{"formula": "Pb3Bi2Si3O12", "sg": "P2_1, #4", "xc": "DD-r²SCANH with spin-orbit coupling", "calculated VBM–CBM gap [eV]": 4.72}
{"formula": "rubidium iron fluoride RbFeF4", "sg": "P4/mmm, #123", "xc": "HSE", "calculated VBM–CBM gap [eV]": 4.91}
{"formula": "Ba(BF4)2", "sg": "C2/m, #12", "xc": "HSE", "calculated VBM–CBM gap [eV]": 10.76}
{"formula": "magnesium niobium nitride Mg2NbN3", "sg": "C2/c, #15", "xc": "HSE", "calculated VBM–CBM gap [eV]": 2.31}